First-principles data

Task: estimate the rev-vdW-DF2 result for NiBr2 (R-3m) (remark: open d shells are described poorly without a U).
Answer: closest Br-Ni contact 2.537 angstrom